DFT results

We ran G0W0 with spin-orbit coupling on ordered MgTe$_{0.25}$Se$_{0.75}$ in R3m, no. 160 and found that its computed band-gap energy is 3.1 eV.
When Tl$_2$Zn$_3$Te$_4$ in C2/c, no. 15 is calculated with r2SCAN, the B$_0$ is 33 GPa.
When the (11-1) surface of As4S5 in P21/m is calculated with r2SCAN+rVV10, the γ$_{surf}$ is 0.2 J m-2.
We ran r2SCAN on manganous fluoride (021) in Pbcn, no. 60 and found that its γ$_{surf}$ is 0.6 J m-2.